DFT results

At the RPBE//r²SCAN+rVV10 level, the reaction Zr* + 4 F* + 3 SiBr4(g) → Zr vacancy + ZrFBr3(g) + 3 SiFBr3(g) at a top Zr atom (originally bonded to 6 F) on amorphous ZrF4 (cell area 1.39 nm²) (remark: r2SCAN+rVV10 missed its lab check on which materials etch; one site of one small amorphous model) shows a ΔE_rxn per atom removed (overall reaction) of 0.67 eV.
According to rev-vdW-DF2//r²SCAN+rVV10, the reaction Zr* + 4 F* + 2 Hacnac(g) → Zr vacancy + ZrF2(acnac)2(g) + 2 HF(g) (acnac = 4-iminopent-2-en-2-olate) at a top Zr atom (originally bonded to 6 F; already out on the surface, 6.4 Å from its lattice site) on fluorinated monoclinic ZrO2(-111), with 18.0 F per nm² (in a rebuilt form of the surface, 1.33 nm² cell) (remark: r2SCAN+rVV10 missed its lab check on which materials etch; the surface has many rebuilt forms, and lower ones may exist; the surface is metastable, as it has a lower form) has a ΔE_rxn per atom removed (overall reaction) of 2.11 eV.
At the rev-vdW-DF2//r²SCAN+rVV10 level, the reaction La* + 3 Cl* + NMe3(g) → La vacancy + LaCl3(NMe3)(g) at a top La atom (originally bonded to 8 Cl) on LaCl3(10-10) slab (cell area 1.96 nm²) (remark: not checked against measurements) shows a ΔE_rxn per atom removed (overall reaction) of 3.11 eV.
According to r²SCAN+rVV10, the etch reaction CuCl(s) + HI(g) → CuI(g) + HCl(g) of periodic bulk crystal of CuCl (F-43m) has a ΔE_rxn per atom removed (overall reaction) of 2.22 eV.
At the ωB97M-V//r²SCAN+rVV10 level, the etch reaction SnF4(s) + 2 CO(g) → SnF4(CO)2(g) of bulk SnF4 (I4/mmm) (remark: only r2SCAN+rVV10 has a lab check's verdict) shows a ΔE_rxn per atom removed (overall reaction) of 1.50 eV.